Formula; Space group; System; Method; Remark; Result
zircon-type HfSiO₄; -; N atom occupying an O lattice site (N_O), charge +2, spin 1/2, about C1 symmetry, nucleus: Si with 4 O at 1.60 to 1.77 Å, 2.57 Å from the atom with the most spin; HSE06; a lower, rearranged state exists; "atomic spin population (Voronoi partitioning) 0.010 electrons; net s-electron spin within the atom's projector augmented-wave sphere 0.003 electrons; integrated p spin density inside the atomic PAW sphere 0.007 electrons; d-orbital spin population in the atom's PAW sphere 0.002 electrons"
anatase cell of 16 TiO₂ units in which aluminum replaces 1 of the titanium atoms and chlorine replaces 1 of the oxygen atoms; -; lowest-energy configuration found, relaxed to zero stress, space group P1, parent anatase axes with a ≤ b, single domain at 0 K and constant strain; r2SCAN+rVV10 with PBEsol's Born charges and ε∞; "this method missed its lab check; the cell is polar, so this may be a frozen ferroelectric's response"; "mean static relative permittivity 56.5; static dielectric constant ε_0 in the a direction 48.6; b-axis static k value 91.9; static dielectric constant along c 29.0"
acetic acid adsorbed on amorphous SiO2 with 4.1 OH per nm²; -; 0.69 intact molecules per nm²; rev-vdW-DF2//r2SCAN+rVV10; "the same calculation in r2SCAN+rVV10 missed its lab check; one small patch, and a learned potential made the glass; the surface is metastable, as it has a lower form"; binding energy to the surface (negative if bound) -1.05 eV
wurtzite GaN; P63mc; Fe on Ga's site next to a vacancy of N, charge +3, spin 5/2, about C3v symmetry, nucleus: Ga with 4 N at 1.93 to 1.95 Å, 5.0 Å from the atom with the most spin, mean of 3 alike; r2SCAN on HSE06 geometries; "the isotropic part lacks core polarization; in a test radical the isotropic part was over 25% off the all-electron value"; "A_iso(⁶⁹Ga) 0.54 MHz; Ga-69 dipolar hyperfine constant A_dip (A∥ = A_iso + 2A_dip) 0.14 MHz"
Ru(0001), with a quarter layer of O in hcp hollows (2×2); -; "N atom (in C6H18HfN3; bonded to 2 C and Hf; one of 2 alike) of the adsorbed product of the step Hf(NMe2)4 → Hf(NMe2)3* + NMe2*, coverage 0.99 per nm²"; RPBE ΔSCF on r2SCAN+rVV10 geometries; "not checked against measurements; the product may have lower forms; the hole is probably overscreened in this small cell"; N 1s core-level shift relative to N bonded to 2 C and Hf in gas-phase Hf(NMe2)4 (adsorbate-free surface's work function added) -0.15 eV
TiBr4 adsorbed on amorphous Al2O3 with 7.2 OH per nm²; -; coverage 0.90 per nm², intact; ωB97M-V//r2SCAN+rVV10; "not checked against measurements; partly dissociated, with a bond stretched by over 18%; one small patch, and a learned potential made the glass; the surface is metastable, as it has a lower form; a bond of the surface opens"; binding energy to the surface (negative if bound) -1.83 eV
clean AlN(101̄0); -; Cl atom (bonded to Al of the surface) of reacted MoO2Cl2 (split into ClMoO2 (on Al and N) and Cl (on Al)), surface concentration Γ = 1.08 nm⁻²; HSE06 ΔSCF on r2SCAN+rVV10 geometries; "its lab check passed, but had no case like this; other products may be lower"; Cl 2p3/2 BE (vs. E_vac of the adsorbate-free surface, one-point calibration to experiment) 202.71 eV
bare Cu(111); -; butanethiol adsorbed, 0.88 nm² cell; optB88-vdW//r2SCAN+rVV10; not checked against measurements; adsorption energy of the intact molecule, negative when bound -1.00 eV
reaction MoCp(CO)2(NO)* → MoCp(CO)(NO)* + CO* on Mo(321); -; -; rev-vdW-DF2; "this method missed its lab check; the barrier may be too low, as DFT didn't follow the whole path; it probably has a faster way to split"; "E_a from the adsorbed reactant 0.49 eV; TS energy vs. gas-phase reactant -5.82 eV"
amorphous oxide with a metal composition of In:Ga:Zn = 1:3:6; -; "O atom (bonded to 2 Ga and 2 Zn; 1.78 Å from the defect) at an O vacancy holding one H (charge -1; as H on metal; the missing O was bonded to 2 Ga and 2 Zn; nearest metals Ga at 1.3 Å, Zn at 1.8 Å, Zn at 2.0 Å, Zn at 3.1 Å and Ga at 3.6 Å)"; r²SCAN; "not checked against measurements; a learned potential made the glass; metals trap two of the electrons, and in HSE06 such forms are almost never as stable as charge +1; includes a lasting rearrangement of the glass; without the cell's charged background, about 0.2 eV higher per unit of positive charge; with the core hole its sign may differ"; "O 1s XPS binding energy shift (initial-state approximation) referenced to the mean of all O sites in the defect-free film -0.07 eV; initial-state ΔBE(O 1s) vs. the same atom without the defect -0.56 eV"
Co(CH₂CCH₂)(CO)₃* dissociation into Co(CO)₃* and CH₂CCH₂* on Co(0001); -; -; optB88-vdW//rev-vdW-DF2; the same calculation in rev-vdW-DF2 missed its lab check; E_a from the adsorbed reactant 0.40 eV
gaseous Ru(EtCp)Et(CO)2; -; name: dicarbonyl(ethyl)(ethylcyclopentadienyl)ruthenium; r2SCAN-D4//ωB97X-D3(BJ); not checked against measurements; "vertical ionization energy 7.81 eV; IE_ad 7.45 eV; EA_ad 0.39 eV; vertical detachment energy of the anion 1.16 eV"
sublimation In2(CH2SiMe3)4(OiPr)2(s) → In2(CH2SiMe3)4(OiPr)2(g) (CH2SiMe3 has SMILES C[Si](C)(C)[CH2-]); -; P1̄ phase, molecular solid, 2 formula units in each primitive cell; PBE0-D4//rev-vdW-DF2; the same calculation in rev-vdW-DF2 missed its lab check on differences between like compounds; "static energy of sublimation ΔE_sub, phonons and molecular vibrations excluded 141.7 kJ mol⁻¹; heat of sublimation at 298 K (approximated as static energy − 2RT) 136.7 kJ mol⁻¹; dispersion component (D4) of the static energy of sublimation 169.0 kJ mol⁻¹"
peroxide defect formed by hole self-trapping (charge state +2) in amorphous In-Ga-Zn-O (In:Ga:Zn = 1:1:4); -; E_F at the conduction band minimum, pristine-film reference, on atoms within a few Å of an O site with states at the VBM (original first shell: 2 Zn at 1.86 and 1.89 Å, 1 In at 1.97 Å); HISS; "a learned potential made the glass; not checked against measurements, and a related check on crystals missed; one site in one model"; energy of formation for charge state +2 4.94 eV
clean NiAl(110); -; "surface Al atom (bonded to 6 Ni and 2 Al, and to N of the adsorbate; 0.3 Å above the adsorbate-free surface's top heavy atom) beside intact adsorbed NMe3, surface concentration Γ = 1.08 nm⁻²"; r2SCAN+rVV10; -; "d_min(Al–Ni) 2.52 angstrom; largest bonded Al–Ni distance 2.80 angstrom; d(Al–Al) 2.89 angstrom; Al(surface)-N(adsorbate) bond distance 2.20 angstrom"
amorphous Si3N4 with 4.3 NH2 and 4.3 NH per nm²; -; SiHCl3 adsorbed, 1.16 nm² cell; transition-state theory on HSE06-D3(BJ)//r2SCAN+rVV10; "not checked against measurements; includes a surface proton's move; one patch of a glass that a learned potential made; the slab has a lower form"; "Arrhenius activation energy for molecular desorption (250 °C) 1.03 eV; log10 of the rate coefficient for molecular desorption in s⁻¹ at 150 °C 5.7; log10 of the rate coefficient for molecular desorption in s⁻¹ at 250 °C 8.1; log10 of the rate coefficient for molecular desorption in s⁻¹ at 350 °C 9.7; log10 of the rate coefficient for molecular desorption in s⁻¹ at 450 °C 10.8"
clean TiN(100); -; "C atom (in C2H6N; bonded to 3 H and N; one of 2 alike) of the adsorbed product of the step SiMe2(NMe2)2 → SiMe2(NMe2)* + NMe2*, surface concentration Γ = 0.86 nm⁻²"; r2SCAN ΔSCF on r2SCAN+rVV10 geometries; "not checked against measurements; the product may have lower forms"; initial-state part of the C 1s shift (relative to C bonded to 3 H and N in gaseous SiMe2(NMe2)2, after adding the adsorbate-free surface's work function) -0.09 eV
CuAl; C2/m; randomly placed Al atoms on Cu sites, 6.0 per 100 lattice sites, or 12% of the Cu sites; GGA-PBEsol; -; "root-mean-square displacement of atoms from their ideal lattice positions 0.09 angstrom; largest principal strain against the perfect crystal at equal volume (in any cell, uncertain by up to 2 points) 0.9 %"
the gas-phase reaction Ni(tmeda)Cl2 → Ni(CH3N(CH2)CH2CH2N(CH3)CH3)Cl + HCl; -; tmeda: tetramethylethylenediamine; optB88-vdW//PBE0-D3(BJ); "the same calculation in ωB97M-V missed its lab check on main-group barriers; the saddle lies below the separated products; a bond opens before this saddle, over an unknown barrier"; activation enthalpy at 298 K (one step) 165.1 kJ mol⁻¹
amorphous-phase InGaZnO₄; -; "Ga atom (bonded to 4 O; 3.42 Å from the defect) at an O vacancy holding one H (charge +1; as H on metal; the missing O was bonded to 2 In and 1 Zn; nearest metals In at 2.1 Å, In at 2.1 Å, Zn at 2.3 Å, Ga at 2.9 Å and Zn at 3.1 Å)"; HSE06 on r2SCAN geometries; "such values missed their lab check; a learned potential made the glass; the structure isn't a minimum in HSE06"; ⁷¹Ga C_Q -20.5 MHz
wurtzite Al0.75Sc0.25N with compensating vacancies on 2.08% of the cation sites and compensating vacancies on 2.08% of the N sites; -; stress-free, one quasi-random Al35Sc12N47 cell; r2SCAN+rVV10; -; "volume per cation site 22.47 Å3; c/a 1.535; mean dimensionless internal parameter, u 0.4014"
diamond cubic Si; -; substitutional In dopant complexed with a vacancy (In_Si–V_Si), N↑ − N↓ equivalent to 1 μB at q = 0 and 2 μB at q = -1; r²SCAN; "it has rearranged away from the named sites; the spin is unsure; such values missed their lab check"; "reorganisation energy λ for q = 0, starting at the q = -1 equilibrium geometry 0.02 eV; S (q = 0, from the q = -1 geometry) 0.63; effective phonon energy ħΩ in charge state 0, along the 0/-1 configuration coordinate 30 meV; reorganisation energy λ for q = -1, starting at the q = 0 equilibrium geometry 0.02 eV; S (q = -1, from the q = 0 geometry) 0.65; effective phonon energy ħΩ in charge state -1, along the 0/-1 configuration coordinate 31 meV"
O vacancy decorated with 2 H atoms near the amorphous Al₂O₃/amorphous InGaZnO₄ interface; -; at a depth of 2.4 Å in amorphous InGaZnO₄ from interface 1; HISS; "one site in one model; a nearby site is lower; a lower state of another sort isn't counted; a lower structure may be missing; the passivant doesn't stay bonded at the defect; includes a wider rearrangement of the stack; not checked against measurements"; passivation energy with respect to molecular H₂ for E_F at midgap of amorphous InGaZnO₄ (exothermic < 0) -3.93 eV
ligand substitution in aqueous medium ([Ti(OH)₄(H₂O)₂] + C₇H₅NO₄ ⇄ [TiO(C₇H₃NO₄)(H₂O)₃] + 2 H₂O); -; ligand, in any protonation state: dipicolinate; r2SCAN-D4/SMD//B3LYP-D4 with no outer waters; not checked against measurements, and ωB97M-V/SMD's mean absolute error on binding constants is 8.1 log units; log K at 25 °C 14.1